With r2SCAN, we obtain for CaFe(CO3)2 (R-3) a maximum on-site magnetic moment of 3.43 μ_B, a magnetization of 0.00 T and an E(lowest non-FM order) − E(FM) of -2 meV per magnetic atom.
With HSE06+D3, we obtain for platinum(II) iodide (PtI2) (I41/a) a mean atomic volume of 30.3 Å³ per atom.
With r2SCAN, we obtain for Na2TiTeO6 (R3) a mass per unit volume of 4.26 g/cc, an energy relative to the most stable decomposition products of -41 meV per atom and an energy of cohesion of 4.74 eV/atom.
Calculations on niningerite (magnesium sulfide) with PBE yield a computed E_g (direct) of 3.61 eV.
With r2SCAN+U, we obtain for Pb3FeAs8O24 (P2/m) a mean atomic volume of 12.1 Å³ per atom.
With HSE06, we obtain for CsAgPdCl6 (F-43m) a computed band gap E_g of 0.82 eV.
Calculations on Y2CuO4 (I4/mmm) with r2SCAN yield a maximum on-site magnetic moment of 0.48 μ_B, a magnetization of 0.00 T and an E(lowest non-FM order) − E(FM) of -48 meV per magnetic atom.
With PBE, we obtain for GaMo4S8 (R3m) a ΔE_f of -0.79 eV/atom.
With r2SCAN+rVV10, we obtain for ThZrCl8 (I-4m2) a net spin moment of 0.00 Bohr magnetons per atom.
Calculations on KYMgCl6 (P312) with r2SCANh yield a ΔE_f of -2.35 eV/atom.
Calculations on Co2AlO4 (Imma) with r2SCAN+U yield a net spin moment of 0.00 Bohr magnetons per atom.
Calculations on W3OsB2 (Fmm2) with r2SCAN yield a mean atomic volume of 12.0 Å³ per atom.
With r2SCAN, we obtain for TiWC2 (R3m) a ΔE_f of -0.60 eV/atom.
With r2SCAN, we obtain for NaNi2O4 (R-3m) a maximum on-site magnetic moment of 1.61 μ_B, a magnetization of 0.00 T and an E(lowest non-FM order) − E(FM) of -8 meV per magnetic atom.
Calculations on Eu3Pt2 (R-3) with r2SCAN yield a mean atomic volume of 26.9 Å³ per atom.
With r2SCAN+rVV10, we obtain for sodium cuprate(III) (NaCuO2) (C2/m) a mass per unit volume of 4.43 g/cc, an energy relative to the most stable decomposition products of -87 meV per atom and an energy of cohesion of 3.93 eV/atom.
With r2SCAN, we obtain for Ag3IrO4 (P-1) a net spin moment of 0.00 Bohr magnetons per atom.
With r2SCAN+U, we obtain for Li2VO3 (P-1) a mean atomic volume of 8.6 Å³ per atom.
With HSE06, we obtain for lithium hydrosulfide (LiHS) (Ama2) a ΔE_f of -0.85 eV/atom. When LiHS (phase not stated) is measured, the formation enthalpy is -254.4 kJ/mol.
With r2SCAN, we obtain for lithium metaborate (LiBO2) (P41212) a mass per unit volume of 2.85 g/cc, an energy relative to the most stable decomposition products of 19 meV per atom and an energy of cohesion of 5.91 eV/atom. In experiments on LiBO2 (phase not stated), the density is 2.18 g/cm³ (298 K, monoclinic).
Calculations on zirconium nitride bromide (ZrNBr) (P-3m1) with r2SCAN+rVV10 yield an area-normalized exfoliation energy of 16.2 meV Å⁻².
With r2SCAN+U, we obtain for Ca2MnO3 (C2/c) a ΔE_f of -2.83 eV/atom.
Calculations on Lu2Co2AlSi3 (Cm) with LDA yield a ΔE_f of -0.81 eV/atom.
With r2SCAN, we obtain for ScZrTaB6 (Amm2) an energy relative to the most stable decomposition products of 28 meV per atom and a density of states at the Fermi level of 0.12 per eV per atom.